Computed values

Compound; Case; Theory; Remark; Result
Si_3≡C• defect near the interface of SiO₂ on the polar faces of 4H-SiC; 0.8 Å into the 4H-SiC from interface 2, the C face, (000-1), of 4H-SiC against SiO2, total charge 0, reaction: C• + H2S → C-SH + H; r²SCAN+rVV10; "one path at one site in one model; the bonds that change differ from those named; not checked against measurements"; "energy of the reaction-path starting point relative to the neutral dangling bond and H₂S at infinite separation -0.09 eV; energy at the top of the minimum-energy path relative to the unreacted neutral dangling bond and isolated H₂S 2.17 eV"
N3≡Ga• dangling bond near the SiO₂/GaN polar-face interfaces; 0.7 Å into the GaN from interface 1, the Ga face, (0001), of GaN against SiO2, total charge 0, reaction: Ga• + H2S → Ga-SH + H; LC-ωPBE; "one path at one site in one model; the dangling bond's spin starts on another atom; the released atom ends up bonded, not free; not checked against measurements"; "energy of the reaction-path starting point relative to the neutral dangling bond and H₂S at infinite separation 0.27 eV; energy change from the isolated neutral dangling bond and gaseous H₂S to the final state 0.88 eV"